compound; symmetry; system; theory; remark; result
H adatom on Si-terminated tetragonal MoSi2(112) at an initial O coverage of 14.5 nm⁻²; -; 1.24 nm² cell; rev-vdW-DF2; "the surface itself rearranges; the layer has a lower arrangement that the search missed; may include a further rebuilding of the surface"; "shortest adsorbate-to-substrate H–Si bond distance 1.57 angstrom; shortest adsorbate-to-substrate H–Mo bond distance 1.89 angstrom"
water-solvated [TaF5(H2O)2] complex; -; capped octahedral, singlet; B3LYP-D4/C-PCM with 12 explicit outer waters; -; "Ta–F bond length (avg.) 1.949 angstrom; mean bond length ⟨Ta–Ow⟩ 2.168 angstrom; number of solute–outer water hydrogen bonds with the solute as donor 4; hydrogen-bond number NHB (donor: outer waters, acceptor: solute) 2"
BCl3 + BH3 → BHCl2 + BH2Cl (gas-phase ligand exchange); -; -; ωB97X-D3(BJ); -; "first reactant's reacting B–Cl bond length 1.74 angstrom; MBO(B–Cl) for the reacting bond in the first reactant 1.33; Hirshfeld atomic charge on boron in reactant 1 0.16 e; R_B–H (reacting bond in reactant 2) 1.20 angstrom; second-reactant Mayer bond order for the B–H bond that undergoes reaction 0.98; Hirshfeld (stockholder) charge of boron in the second reactant 0.18 e"
Hf-substituted anatase TiO2 (1 Hf on Ti sites per 16 formula units); -; stress-free, space group P-4m2, the ideal anatase cell's axes a ≤ b; DFT-PBEsol; not checked against measurements; "lattice parameter a 3.783 angstrom; b-axis lattice constant 3.783 angstrom; cell length c 9.628 angstrom; V/f.u. 34.44 Å^3"
organosilica glass (SiCOH) with Si:CH3 = 3:1 (model composition Si30C10O55H30); -; reaction Si-O + HCl → Si-Cl + H-O of one molecule with one Si-O bond, at one 1.62 Å bond picked as typical, with the attacked Si bonded to 4 O, and the leaving O to 2 Si at an angle of 137° to the bond; PBE0-D3(BJ) on r²SCAN+rVV10 geometries; "not checked against measurements; the glass is a bond-switching model"; pre-reactive complex energy relative to the separated reactants (free molecule and empty glass) -0.14 eV
amorphous InGaZnO4 of low density (5.53 g/cm³); -; "Zn atom (bonded to 5 O; 3.97 Å from the defect) at interstitial H (charge -1; as a hydroxyl; nearest metals Ga at 2.3 Å, Ga at 2.4 Å, Ga at 3.0 Å, Ga at 3.0 Å and Ga at 3.1 Å)"; DFT (r2SCAN); "such values missed their lab check; a learned potential made the glass; metals trap two of the electrons, and in HSE06 such forms are almost never as stable as charge +1; includes a lasting rearrangement of the glass; the sign means little, as η is near 1"; "⁶⁷Zn quadrupolar coupling constant C_Q 11.3 MHz; quadrupole asymmetry parameter η 0.91"
bare Si(100) slab with p(2×2) dimer buckling; -; "surface Si atom (bonded to 3 Si, and to C of the adsorbate; 0.4 Å below the adsorbate-free surface's top heavy atom) beside intact adsorbed HCOOH, coverage 0.85 per nm²"; PBEsol ΔSCF on r²SCAN+rVV10 geometries; at best metastable, as a reacted form is lower; "silicon 2p3/2 ionisation energy referred to the adsorbate-free surface's vacuum level after calibration against a single measured line 104.10 eV; Si 2p3/2 core-level shift with respect to the substrate line -0.24 eV"
a-HfO2 (6.7 OH/nm²); -; "reaction MoCl5 → MoCl4* + Cl* at a full inhibitor layer of aniline (bound by aniline + OH* → C6H6N* + H2O; 4.2 per nm²), 1.19 nm² cell, gas at 10 Pa"; transition-state theory on rev-vdW-DF2//r²SCAN+rVV10; "not checked against measurements; a surface atom is drawn up, over an unknown barrier; an unconfirmed saddle; one patch of a glass that a learned potential made; the adsorbed precursor is ionized, so this holds only at about one per cell; the product can fall back, so it assumes a further step that takes 1 s; with estimated vibrations"; "log₁₀ of the net reaction rate per surface site (s⁻¹) at 250 °C, side reactions ignored -17.9; log₁₀ of the net reaction rate per surface site (s⁻¹) at 400 °C, side reactions ignored -17.0; log₁₀ of the net reaction rate per surface site (s⁻¹) at 550 °C, side reactions ignored -16.4"
clean α-Al2O3(0001) surface; -; "C atom (in C2H7OSi; bonded to 3 H and Si; one of 2 alike) of reacted SiMe3(OH) (split into C2H7OSi (on Al and O) and CH3 (on Al)), coverage 0.73 per nm²"; r²SCAN ΔSCF on r²SCAN+rVV10 geometries; "not checked against measurements; other products may be lower"; "core-level C 1s binding-energy shift (relative to C bonded to 3 H and Si in gaseous SiMe3(OH)) -0.32 eV; initial-state part of the C 1s shift (relative to C bonded to 3 H and Si in gaseous SiMe3(OH)) 0.65 eV; final-state (screening) part of the C 1s shift (relative to C bonded to 3 H and Si in gaseous SiMe3(OH)) -0.97 eV"
gaseous RhHCl⁻; -; triplet, anion of: chlorohydridorhodium; PBE0-D3(BJ)//ωB97X-D3(BJ); the singlet is spin-contaminated, so the true gap is probably about twice this; singlet–triplet splitting ΔEST (singlet minus triplet, no ZPE) 0.31 eV
platinum monosilicide; Pnma, no. 62; (111) surface plane, outer planes as cut: Pt/Pt/Si/Pt at depths of 0.0/0.3/1.1/1.4 Å, axes: 5.7 × 3.6 × 6.0 Å; rev-vdW-DF2; not checked against measurements; "surface energy σ (at mid-range chemical potentials) 1.50 J m-2; surface energy σ (Si-poor limit) 1.40 J m-2; surface energy σ (Si-rich limit) 1.59 J m-2"
gas-phase reaction MoEtCl5 → MoCl5 + Et; -; -; ωB97M-V//PBE0-D3(BJ); unsure, as CCSD(T) disagrees; "BDE_298 38.9 kJ mol⁻¹; reaction free energy at 298 K and 1 bar -17 kJ mol⁻¹; reaction free energy at 500 K and 1 bar -56 kJ mol⁻¹; reaction free energy at 700 K and 1 bar -94 kJ mol⁻¹"
ZnCl⁺ + H dissociation pathway of isolated ZnHCl⁺; -; -; ωB97M-V//ωB97X-D3(BJ); not checked against measurements; 0 K dissociation energy 0.99 eV
reaction Ru(EtCp)(dmpd)* → Ru(CH3C(CH)CHC(CH2)CH3)(EtCp)* + H* on Ru(0001) precovered with 7.5 O per nm²; -; 1.59 nm² cell, dmpd: 2,4-dimethylpentadienyl; harmonic transition-state theory on r²SCAN+rVV10//rev-vdW-DF2; "the same calculation in rev-vdW-DF2 missed its lab check on clean surfaces' barriers; any barrier to entering the layer is left out; may be too fast, as any rise to the separated fragments isn't counted"; base-10 logarithm of the reaction probability per incident gas molecule at 300 °C, if not blocked by the layer 0.0
Si(OSiH3)3-H + H2F3⁻ (Si-H cleavage in water, Si native oxide cluster model); -; 3 further explicit waters, etchant at 1 mol/L, associative path; B3LYP-D4/C-PCM; "this method missed its lab check; B3LYP-D4 and ωB97M-V disagree, so the saddle may be misplaced"; rise in G at 25 °C evaluated between the same two points as the ωB97M-V barrier 110.3 kJ mol⁻¹
amorphous In-Ga-Zn oxide (In:Ga:Zn = 1:3:2); -; "O atom (bonded to 3 Ga and 1 Zn; 3.16 Å from the defect) at an O vacancy (charge +2; the missing O was bonded to 3 Ga; nearest metals Ga at 1.9 Å, Ga at 1.9 Å, Ga at 2.4 Å, Zn at 2.7 Å and Zn at 3.1 Å)"; HSE06 on r²SCAN geometries; "such values missed their lab check; a learned potential made the glass"; C_Q (e²qQ/h) of ¹⁷O 1.20 MHz
Ir(111) slab with a p(2×2) array of O adatoms in threefold fcc positions (¼ monolayer); -; "Cl atom (in Cl5W; bonded to W; Cl-W 2.32 Å) of reacted WCl6 (split into Cl5W (on Ir and O) and Cl (on Ir)), coverage 0.98 per nm²"; RPBE ΔSCF on r²SCAN+rVV10 geometries; "not checked against measurements; other products may be lower"; BE(Cl 2p3/2) + Φ(adsorbate-free surface) − BE(Cl 2p3/2, Cl bonded to W in WCl6 gas) -2.32 eV
the second intermediate in the aqueous cleavage of the In-P bond of In(OH)2(H2O)-PH2 (a cluster model of InP) by HF2⁻; -; "3 further explicit waters, etchant at 1 mol/L, a path on which the metal first binds the new group; at this point: with the bond whole and a new group other than water on the metal"; ωB97M-V/SMD//B3LYP-D4; -; "Wiberg bond index of the In–P bond to the leaving group 0.42; IAO net charge q(In) of the central atom 1.48 e; IAO-derived partial atomic charge on the P being displaced 0.19 e; WBI of the newly formed In–F bond 0.41"
TiN(111), with a full layer of O in the places of the next N, and H on one O in three; -; trichloro(cyclopentadienyl)hafnium adsorbed, 0.93 nm² cell; transition-state theory on rev-vdW-DF2//r²SCAN+rVV10; not checked against measurements; "kB T² d ln k_des/dT for molecular desorption at 250 °C 0.70 eV; base-10 logarithm of the rate constant for desorption of the intact molecule in s⁻¹ at 150 °C 9.4; base-10 logarithm of the rate constant for desorption of the intact molecule in s⁻¹ at 250 °C 11.0; base-10 logarithm of the rate constant for desorption of the intact molecule in s⁻¹ at 350 °C 12.1; base-10 logarithm of the rate constant for desorption of the intact molecule in s⁻¹ at 450 °C 12.9"
clean tungsten (110) surface; -; "dicarbonyl(methylcyclopentadienyl)(nitrosyl)molybdenum adsorbed on a full inhibitor layer of acetylacetone (enol) (bound by Hacac → C5H7O2* + ½ H2; 2.7 per nm²), 1.48 nm² cell"; optB88-vdW//r²SCAN+rVV10; not checked against measurements; molecular E_ads, negative for exothermic adsorption -0.70 eV
atomic fluorine adsorbed on the silicon-terminated (111) surface of CoSi2; -; the most weakly bound atom of an adsorbed layer of 10.1 F atoms/nm² (5 per cell), with the others left on the surface, most stable site; rev-vdW-DF2; -; "F local vibrational mode (LVM) frequency, lowest of three, host frozen 18 cm-1; ν_mid(F) (middle of 3 modes, fixed host) 96 cm-1; highest of the three vibrational frequencies of F (host atoms fixed) 642 cm-1"
reaction GeOBr2(g) → GeBr2(g) + O(g); -; -; ωB97M-V//ωB97X-D3(BJ); not checked against measurements; bond cleavage energy at 0 K 3.24 eV
B-Ta2O5; C2/c; Ba on Ta's site; DFT (r2SCAN); this charge state isn't settled; "Bader charge on Ba for defect charge state q = +1 1.63 e; Bader charge on Ba for defect charge state q = 0 1.62 e; Bader charge on Ba for defect charge state q = -3 1.59 e"
initially bare Ge(100), with buckled dimers (p(2×2)), after adsorbing 1.6 Br per nm²; -; reaction Br(g) → Br(surface), 1.28 nm² cell; HSE06//r²SCAN+rVV10; r2SCAN+rVV10 missed its lab check on metals; mean reaction energy between zero coverage and this coverage -2.98 eV